Co1 Si2, close-packed step with a triangular microfacet (type B) between (111) terraces, fluorite structure, unreconstructed, full Si-Co-Si trilayer termination, stoichiometric single-layer step on vicinal (221), terrace width 10.8 Å, most stable edge in PBEsol at midpoint chemical potentials, lowest-coordinated edge atom 6-fold Co
functional: r2SCAN+rVV10 on rescaled PBEsol geometries
remark: this method missed its lab check
step energy per repeat unit along the edge: 674 meV
E_step per unit length: 179.5 meV/Å

Al (Fm-3m), [11-2]-oriented open step edge on the (111) face, vicinal model: unreconstructed (132), single-height steps, terrace width = 5.7 Å
functional: PBEsol
remark: the same calculation in r2SCAN+rVV10 missed its lab check
step energy per repeat unit along the edge: 479 meV
E_step per unit length: 97.3 meV/Å